AlTi3NiCoRh2 (Amm2, #38) by PET-OMat-S (machine-learned potential) -> G_VRH 34.72 GPa, Young's modulus E in the Hill approximation 97.27 GPa, largest normal-mode wavenumber at the simulation cell's Brillouin-zone center 364.4 cm⁻¹, excess enthalpy over a mechanical mixture of P4/mmm Rh2CoNiAl4 and P4/mmm Rh2CoNiTi4 -13.77 meV atom⁻¹, ν_VRH 0.401, polycrystalline longitudinal sound velocity 5.346 km s⁻¹
ordered Sn0.5Ge0.5 (R-3m, #166), (0001) surface, 14.4 Å film, hydrogen-capped by PET-OMat-S (machine-learned potential) -> surface formation energy with respect to the bulk and H2 molecules 0.360 J/m²